First-principles data

Compound  Space group  Case  Functional  Average outward displacement of the defect's nearest neighbors [Å]  Maximum host-atom displacement [Å]
TiMnIrSn intermetallic  No. 216  neutral Sn antisite on the Mn site, 32-site supercell  r2SCAN  0.088  0.116